Computed values

r²SCAN gives a (1 0 0)-oriented surface of CoNi [Pmma] a vacuum work function of 5.02 eV.
r²SCAN gives a (1 1 0)-oriented surface of ScTiAu4 [P4/mmm] a vacuum work function of 4.44 eV.